HfCp2Cl2 adsorbed on amorphous SiO2 with 4.1 OH per nm², coverage 0.69 per nm², intact; RPBE-D3//r²SCAN+rVV10 (remark: the same calculation in r2SCAN+rVV10 missed its lab check; one small patch, and a learned potential made the glass; the surface is metastable, as it has a lower form); adsorbate binding energy Eb (more negative = stronger binding): -1.20 eV